First-principles data

## oxygen vacancy (V_O) in amorphous indium gallium zinc oxide with In:Ga:Zn = 1:3:2, 168-atom model no. 7
r2SCAN results
remark: a learned potential made the glass; not checked against measurements
mean energy over all O sites, relative to the most stable form found (charge +2, each only locally relaxed): 1.56 eV
standard deviation of the energy over all O sites (charge +2, each only locally relaxed): 0.68 eV

## (Ca, Si)-codoped w-Al$_{0.75}$Sc$_{0.25}$N with Ca on 4.17% and Si on 4.17% of cation sites, zero pressure, one Al$_{32}$Sc$_{12}$Si$_2$Ca$_2$N$_{48}$ SQS
r²SCAN+rVV10 results
mean Born effective charge of Al (perpendicular to c): 2.62 e
mean Born effective charge of Al (along c): 2.74 e
mean Born effective charge of Si (perpendicular to c): 3.23 e
mean Born effective charge of Si (along c): 3.28 e
mean Born effective charge of Sc (perpendicular to c): 2.99 e
mean Born effective charge of Sc (along c): 3.26 e

## NH$_2$/NH-terminated β-Si$_3$N$_4$(0001) (6.0 NH$_2$ nm⁻², 6.0 NH nm⁻²), gain peak (mostly the scissor of NH2 bonded to Si) in the infrared difference spectrum (after less before, reacting groups only, field normal to the surface, 20 cm-1 line width) of the step N-HfCl3* + NH3 → N-HfCl2(NH2)* + HCl (earlier: HfCl4 binds at N-H and loses Cl as HCl), in-plane cell area of 1.5 nm²
r²SCAN+rVV10 results
remark: such values missed their lab check in r2SCAN+rVV10; the product may have lower forms
harmonic wavenumber: 1598 cm-1

## amorphous Al2O3 with 7.2 F per nm², surface Al atom (bonded to 4 O; 2.7 Å below the surface's top heavy atom)
HSE06 ΔSCF on r²SCAN+rVV10 geometries results
remark: its lab check passed, but had no case like this; one small patch, and a learned potential made the glass; the surface is metastable, as it has a lower form
core-level Al 2p3/2 binding-energy shift (relative to the substrate's own line): 0.34 eV

## otherwise uncovered Si(001)-2×1 surface, one P atom buried just below the reacting site, reaction Cl* + H* → HCl(g) (recombinative desorption) at neighbouring atoms of two dimers in one row (Si-Cl and Si-H), A = 2.36 nm² per surface cell
HSE06-D3(BJ)//r²SCAN+rVV10 results
remark: not checked against measurements; its electronic state is in doubt
reaction energy (to the separated products): 2.91 eV

## coincidence interface of Ru(0001) with Ti(0001), commensurate 16:13 supercell, rotated 13.9°, with Ti strained 2.2%/2.2%
r²SCAN+rVV10 results
remark: the same calculation in r2SCAN missed its lab check; an idealized interface
work of adhesion: 5.59 J/m²

## epitaxial Mo strained to the in-plane lattice of V(100)
r²SCAN+rVV10 results
biaxial misfit strain (positive if stretched) (against its own bcc (100)): -5.3 %

## gaseous GeMe3(O2CH), name: (formato)trimethylgermane
ωB97X-D3(BJ) results
largest C-Ge-O angle: 150 degrees
O-Ge-O angle: 50 degrees

## O$_2$/fluorinated w-ZnO(10-10) (11.9 F nm⁻²), 0.75 intact molecules per nm²
r²SCAN+rVV10 results
remark: the surface is metastable, as it has a lower form
deformation energy of the surface: 0.00 eV
deformation energy of the adsorbate: 0.00 eV
interaction energy of the deformed adsorbate and surface: -0.19 eV
nonlocal dispersion term of the adsorption energy: -0.11 eV
zero-point energy change on adsorption: 0.02 eV
highest harmonic wavenumber of the adsorbate: 1620 cm-1

## a-HfO$_2$/a-InGaZnO$_4$ stack, In atom (bonded to 5 O at 2.19 to 2.35 Å and 1 Ga at 2.96 Å; 1.9 Å from the defect's centre; 4.7 Å into the amorphous InGaZnO4 from the interface) at an O vacancy (charge 0; 6.5 Å into the amorphous InGaZnO4 from the interface) in a stack
HSE06 ΔSCF results
remark: atoms' shifts narrowly missed their lab check; one small model of the interface
core-level In 3d binding-energy shift (relative to the mean line inside the amorphous InGaZnO4 without the defect): -0.08 eV

## HfZrO$_4$ in #2, point defect Sb$_{Zr}$, ordered alloy
HSE06 results
remark: this method missed its lab check
highest stable charge: 1 e
lowest stable charge: -1 e

## gaseous OsH⁻, triplet, anion of: osmium monohydride
B2GP-PLYP-D3(BJ)//ωB97X-D3(BJ) results
remark: a ground state's spin is unsure; spin-contaminated
electronic energy of the quintet relative to the triplet: 0.09 eV